A top Al atom (originally bonded to 3 O and 3 F) carrying 1 acnac (the surface has 1 F fewer; acnac = 4-iminopent-2-en-2-olate) on fluorinated α-Al2O3(0001) with 15.3×10¹⁴ F/cm² (1.37 nm² surface cell) was studied in r2SCAN+rVV10, where its Bader charge of the Al atom equals 2.60 e, its total Bader charge of the ligands equals -0.77 e, its outward displacement of the Al atom equals 1.81 Å, its length of the Al atom's shortest bond to the surface equals 1.69 Å and its number of the Al atom's remaining bonds to the surface equals 2.